| Compound | Case | Functional | Remark | log₁₀ of the uptake-rate ratio of oxidized Mo to SiO2 at 150 °C | log₁₀ of the uptake-rate ratio of oxidized Mo to SiO2 at 250 °C | log₁₀ of the uptake-rate ratio of oxidized Mo to SiO2 at 350 °C |
|---|---|---|---|---|---|---|
| amorphous MoO3 surface (4.1 OH nm⁻²) representing the native oxide on Mo relative to the amorphous SiO2 surface (4.1 OH nm⁻²) | initial uptake of (cyclopentadienyl)trimethoxohafnium with no inhibitor, precursor gas at 10 Pa | transition-state theory on optB88-vdW//r2SCAN+rVV10 (no better than guessing on published processes) | r2SCAN+rVV10 missed its lab check on sticking probabilities; first steps on ideal surfaces, not a film's selectivity; one patch of a glass that a learned potential made; the slab has a lower form; this approach missed its lab check on selectivity; uptake on oxidised Mo is rough | 0.0 | 0.0 | 0.0 |